Computed values

With hybrid DFT (HSE06), we obtain for Fe substituting for Ga in MnGa4 [R-3m] (1 in 24) an average DOS within approximately ±0.4 eV of the Fermi level of 0.260 states/eV per atom, a degree of spin polarisation around E_F of -9.94 %, a total spin magnetic moment of the cell of 3.072 Bohr magnetons and a largest single-site spin moment (m_max) of 3.049 Bohr magnetons.

With hybrid DFT (HSE06), we obtain for Ta substituting for Y in YScPt2 [P21/m] (1 in 8) an average DOS within approximately ±0.4 eV of the Fermi level of 0.391 states/eV per atom.

With r2SCAN+D3(BJ)-ATM, we obtain for a Ta-on-Ti substitution in W₂V₅Ti [I4/mmm, no. 139] (1 in 4) an average DOS within approximately ±0.4 eV of the Fermi level of 1.310 states/eV per atom.

With rVV10, we obtain for an atomically thin sheet of PtSnTiS₆ [R3, no. 146] (4 layers) (remark: doubtful) an ionisation energy of 6.14 eV.

Calculations on Ni₂CoMo₃Si₃ [Imm2, no. 44] with r2SCAN+rVV10 yield a volume per atom of 14.2 Å³ per atom.

Calculations on the (110) surface of Ti4FePd3 [P4/mmm] (4.0 Å film) with PET-OMat-S (machine-learned potential) yield a γ_surf of 1.70 J m-2.

Calculations on the (110) surface of Ta2SnO6 [C2/m] (10.6 Å film) with r2SCAN+rVV10 yield a γ_surf of 0.76 J m-2.

Calculations on a Sc-on-Pb substitution (site 2 of 2) in Pb₂TlLiO₆ [R3, no. 146] (1 in 8) with DFT-PBEsol yield a calculated widest band gap in the vicinity of the Fermi level of 0.390 eV and a calculated HOMO-LUMO energy gap ΔE_HL of 0.000 eV.

With HISS, we obtain for the (110) surface of Co2Pt2Cu [Imm2] (4.3 Å film) (remark: doubtful: it includes the strain energy of another functional's geometry) a γ_surf of 1.45 J m-2.

With DFT (r2SCAN), we obtain for an Au-on-Co substitution in CsCl-type cobalt monosilicide (12.5% Au) a lattice parameter along the a axis of 2.819 Å, a mean dopant–neighbour distance over the 8 closest atoms of 2.555 Å and a ΔV/V (per-atom volumes) of 6.233 %.

With HSE12s, we obtain for a neutral Sn interstitial in SnAgNb₄C₂ [P-6m2, no. 187] (32-atom cell) an average DOS within approximately ±0.4 eV of the Fermi level of 0.362 states/eV per atom.

With optPBE-vdW, we obtain for a neutral vacancy on the Hg sublattice (site 2 of 4) in Hg₄Cd₄S₅Te₃ [Pm, no. 6] (32-atom cell) a calculated HOMO-LUMO energy gap ΔE_HL of 0.000 eV.